formula & space group & method & mean atomic volume [Å³/atom] \\
\hline
La2Pd2Si & Immm & r2SCAN & 22.3 \\
Mg$_{2}$HgZn$_{5}$Se$_{8}$ & P3m1 & HSE06 & 24.7 \\